First-principles data

Formula	Symmetry	System	Method	Remark	Result
Cs4Zn3F10	#64	(111)-oriented surface, outermost layer CsF2, subsurface CsF	r2SCAN meta-GGA	-	E_surf 0.33 J/m²
sodium hexafluoroantimonate	#225	(100)-oriented surface, outermost layer F, subsurface NaSbF4, from the bulk band edges	HSE06 hybrid DFT	-	electron affinity 4.06 eV
HgBeSe2	Pna21	Hg vacancy, in the growth that favours it most	r2SCAN with HSE06 band edges	further charges may be stable	E_form (EF at midgap) 0.91 eV
Ba2Cu2ThS5	#12	(001)-oriented surface, outermost layer S, subsurface Th and, on the other side, outermost layer Cu, subsurface BaS	r2SCAN meta-GGA	-	surface energy γ̄ (mean of top and bottom surfaces) 0.68 J/m²; occupied surface-state energy referenced to the valence band top 0.51 eV; half the trace of the mean surface stress tensor (tensile positive) -0.1 N/m
YZnAsO	#129	(102)-oriented surface, outermost layer ZnO, subsurface As	r2SCAN meta-GGA	-	occupied surface-state energy referenced to the valence band top 0.37 eV; azimuthally averaged tensile surface stress 1.4 N/m
Sc2O2S	P63/mmc	S vacancy	DD-RSH-CAM	further charges may be stable	double donor level (+/2+) above Ev 2.07 eV; double donor level (+/2+) below Ec 1.74 eV; donor level (0/+) above Ev 2.75 eV; donor level (0/+) below Ec 1.06 eV
Cs4PbO3	P21	(001) surface, ending in O over Cs, from the bulk band edges	r2SCAN+rVV10	-	valence band maximum below the vacuum level 2.50 eV
FeC6H2O4N2·2H2O	#2	(010)-oriented surface, outermost layer H, subsurface O, H and O	r2SCAN+rVV10	-	azimuthally averaged tensile surface stress 0.0 N/m